First-principles data

Within DFT-HSE06, L12 Rh3Ta (+6.75% shear strain between [110] and [001]) (remark: without LO-TO splitting) is found to have a highest zone-center phonon frequency of 278 cm-1.
LuAuTe2 (R-3m) was studied in OFR2, where its hole mass (harmonic mean over directions) equals 0.290 m_e.
ZnCu2SiS2Te2 (C2) (+1.5% biaxial strain in the (001) plane, other dimensions held) was studied in DFT-PBEsol, where its energy relative to the unstrained cell equals 4.792 meV/atom and its mean in-plane stress, positive in tension equals 2.315 GPa.
VCrC (P3m1) (on the lattice of HfCrC) was studied in DFT-HSE06, where its theoretical band gap equals 0.00 eV.
Within DFT-PBEsol, BaPbPtO3 (C2/m) is found to have a theoretical band gap of 0.00 eV.
Within rVV10, Sn3S2Se4 (Cm) is found to have a bulk modulus of 35 GPa.
Within PET-MAD-S 1.6 (machine-learned potential), Ga4HgP4Se (R3m) (+0.75% biaxial strain in the (0001) plane) is found to have an energy relative to the unstrained cell of 1.136 meV/atom and a mean in-plane stress, positive in tension of 1.119 GPa.
Within HSE12, Al3AgTi2 (Cmmm) is found to have an elastic Debye temperature of 519.3 K.
Na2H2SSe (Pm) was studied in DFT-HSE06, where its theoretical smallest direct gap equals 3.974 eV.
Within PBEsol+DMFT, Mo2W2S7Se (P3m1) is found to have a theoretical band gap of 0.62 eV.
Within LAK, Mg5Zn (P-62m) is found to have a density of states within about 0.2 eV of the Fermi level of 0.311 states/eV per atom.
KLaGe2O6 (Imm2) was studied in DFT-PBEsol, where its formation energy equals -2.16 eV/atom.
Within MEAM (force field), Ti5Pd (Cmmm) (+3% uniaxial strain along [100], other dimensions held) is found to have a lowest optical phonon at the zone centre (negative if imaginary) of 65.73 cm⁻¹.
PtLaSi3 (I4mm) was studied in rev-vdW-DF2, where its volume equals 18.6 Å³/atom.
Zr2As (I4/mmm) was studied in PET-OMat-S (machine-learned potential), where its lowest optical phonon at the zone centre (negative if imaginary) equals 95.73 cm⁻¹.
Within WC, Sn2InCu6Rh3 (C2/m) is found to have a density of states within about 0.4 eV of the Fermi level of 0.378 states/eV per atom.
Within rev-vdW-DF2, Ga2Cu2YLa (P-3m1) (on the lattice of LaYCu2Si2) is found to have a density of states within about 0.2 eV of the Fermi level of 0.855 states/eV per atom.
Within DFT-r2SCAN, CaTeO4 (P2/c) is found to have a static dielectric constant of 10.4.
SnPbGe2Si8 (P1) was studied in SCAN, where its theoretical band gap equals 0.39 eV.
WMo3O8 (Pm-3m) was studied in HISS, where its bulk modulus equals 331 GPa.
Pt2SnS6 (C2/m) was studied in rVV10, where its mean electron effective mass equals 0.58 m_e.
HgCsF (P4/nmm) was studied in DFT-r2SCAN, where its volume equals 29.5 Å³/atom.
ReBa2H7 (Cm) (+0.8% biaxial strain in the (001) plane) was studied in DFT-r2SCAN, where its volume equals 14.6 Å³/atom.
B2NP (Pmc21) (+1.2% biaxial strain in the (001) plane) was studied in DFT-HSE06, where its theoretical band gap equals 1.93 eV.